r²SCAN+rVV10 gives an O atom (in O3; bonded to 2 O) of reacted O3 (turned into CH3O3 (with CH3 from the slab, on Si)) on α-cristobalite SiO₂(101) surface with 4.9 Si-CH₃ groups per nm² (coverage 0.61 per nm²) (remark: other products may be lower) a shortest O–O bond length of 1.42 Å, a largest bond length d(O–O) of 1.46 Å and a vertical distance above the highest heavy atom of the adsorbate-free surface of -0.2 Å.
r²SCAN+rVV10 predicts that an O atom (in C6H18N3O3Zr; bonded to 2 O) of the adsorbed product of the step O-Zr(NMe2)3* + O3 → O-Zr(NMe2)2(NMeCH2-OOOH)* (earlier: Zr(NMe2)4 binds at O-H and loses NMe2 as HNMe2) on hydroxylated monoclinic ZrO₂(1̄11) surface (4.5 bridging OH/nm²) (coverage 0.75 per nm²) (remark: the product may have lower forms) has a shortest O–O bond length of 1.43 Å, a largest bond length d(O–O) of 1.47 Å and a vertical distance above the highest heavy atom of the adsorbate-free surface of 2.1 Å.
r²SCAN+rVV10 predicts that an O atom (bonded to 2 O, and to Al of the surface) of intact adsorbed O3 on clean Al(111) surface (coverage 0.91 per nm²) (remark: at best metastable, as a reacted form is lower) has a shortest O–O bond length of 1.46 Å, a largest bond length d(O–O) of 1.47 Å, an O(adsorbate)-Al(surface) bond distance of 2.04 Å and a vertical distance above the highest heavy atom of the adsorbate-free surface of 1.8 Å.